{"formula": "AlPdSr2", "sg": "R3m", "xc": "r²SCAN", "density of states within about 0.2 eV of the Fermi level [states/eV per atom]": 0.788, "mean Fermi velocity [10⁵ m/s]": 4.272, "shear modulus (Hill average) [GPa]": 6.76, "Young's modulus (Hill average) [GPa]": 18.54, "elastic constant C11 [GPa]": 44.23, "elastic constant C12 [GPa]": 29.26}
{"formula": "Br3KYb", "sg": "Pm-3m", "case": "-0.75% biaxial strain in the (111) plane", "xc": "r²SCAN", "mean electron mass [m_e]": 0.38}